PBEsol predicts that the (10-10) surface of ZrSiC2 [P63mc] (14.2 Å film) has a mean nearest-neighbour distance of 1.942 Å, a slab thickness d between the centres of the outermost atoms of 13.95 Å and a closest atom–atom distance of 1.789 Å.
PBEsol predicts that Ag3Sn(100) [Pmmn] (slab thickness = 9.6 Å) has a mean nearest-neighbour distance of 2.902 Å, a slab thickness d between the centres of the outermost atoms of 7.296 Å and a closest atom–atom distance of 2.883 Å.
PBE predicts that TaTiO4(010) [Cmmm] (slab thickness = 13.6 Å) has a mean nearest-neighbour distance of 1.978 Å, a slab thickness d between the centres of the outermost atoms of 12.98 Å and a closest atom–atom distance of 1.871 Å.
PBE+D3(BJ) predicts that a sheet of VSn2SSe5 [Cm] (1 layer) has a mean nearest-neighbour distance of 2.506 Å, a thickness excluding van der Waals radii of 3.055 Å, an a of 6.470 Å and a length of lattice vector b of 11.26 Å.
PBE predicts that Be2YNbSi2(11-20) [P-3m1] (slab thickness = 7.5 Å) has a mean nearest-neighbour distance of 2.368 Å, a slab thickness d between the centres of the outermost atoms of 5.917 Å and a closest atom–atom distance of 2.173 Å.
PBE predicts that a (10-10) film of WN (about 8 Å thick, with Ta for the outermost W) has a mean nearest-neighbour distance of 2.008 Å, a thickness excluding van der Waals radii of 6.166 Å and a distance from a substituted site to the nearest host atom in the film of 1.998 Å.
PBE predicts that the (11-20) surface of TiSi3C4 [P3m1] (6.3 Å film) has a mean nearest-neighbour distance of 1.844 Å, a slab thickness d between the centres of the outermost atoms of 5.014 Å and a closest atom–atom distance of 1.776 Å.
PBE predicts that rhombohedral ScF3 [R-3c] (remark: doubtful) has a mean nearest-neighbour distance of 2.029 Å.
PBE+D3(BJ) predicts that a sheet of HfVSe4 [C2/m] (N = 2 layers) has a mean nearest-neighbour distance of 2.551 Å, a thickness excluding van der Waals radii of 9.266 Å and an average layer-to-layer distance of 6.008 Å.
PBE+D3(BJ) gives a sheet of TaSnSe4 [C2/m] (2 layers) a mean nearest-neighbour distance of 2.639 Å, a thickness excluding van der Waals radii of 9.395 Å and an average layer-to-layer distance of 6.002 Å.
PBEsol gives WP(11-20) [P-6m2] (slab thickness = 9.6 Å) a mean nearest-neighbour distance of 2.421 Å, a slab thickness d between the centres of the outermost atoms of 8.472 Å and a closest atom–atom distance of 2.365 Å.
PBEsol gives ordered In0.5Al0.5N(11-20) [P3m1] (slab thickness = 6.6 Å) a mean nearest-neighbour distance of 1.932 Å, a slab thickness d between the centres of the outermost atoms of 5.534 Å and a closest atom–atom distance of 1.783 Å.
LDA predicts that rutile VO2(100) (slab thickness = 6.8 Å) has a mean nearest-neighbour distance of 1.799 Å, a slab thickness d between the centres of the outermost atoms of 6.474 Å and a closest atom–atom distance of 1.755 Å.
PBEsol gives the (11-20) surface of PtSeTe [P3m1] (7.8 Å film) a mean nearest-neighbour distance of 2.509 Å, a slab thickness d between the centres of the outermost atoms of 5.948 Å and a closest atom–atom distance of 2.418 Å.
PBEsol predicts that a (110) film of PdSn4 (approximately 8 Å thick, with Ge on the outermost Sn sites) has a mean nearest-neighbour distance of 2.677 Å, a thickness excluding van der Waals radii of 6.827 Å and a distance from a substituted site to the nearest host atom in the film of 2.604 Å.
r²SCAN predicts that ordered Mg0.5Cd0.5Se(11-20) [R3m] (slab thickness = 6.5 Å) has a mean nearest-neighbour distance of 2.546 Å, a slab thickness d between the centres of the outermost atoms of 4.652 Å and a closest atom–atom distance of 2.504 Å.